compound; symmetry; case; theory; result
tetragonal Ba2AgScO4; P4/mmm, #123; gap: HSE06, wavelength: 589, thickness: 500; r2SCAN with independent particles and HSE06's gap; "polarization anisotropy of the absorption onset 0.39 eV; abs. coeff. (589 nm) 0.00 per μm; theoretical maximum solar cell efficiency for a film 500 nm thick 1.6 %; IPA optical dielectric constant 4.28; Abbe value 17.8"
orthorhombic VFeP; Pnma, #62; -; DFT-r2SCAN; formation enthalpy -0.71 eV per atom
ErAgTe2; P-421m; -; r2SCAN+rVV10; compression modulus 50 GPa
tetragonal ordered Mg0.8Cd0.2Te; I-4, #82; -; HSEsol; average volume per atom 33.2 Å3/atom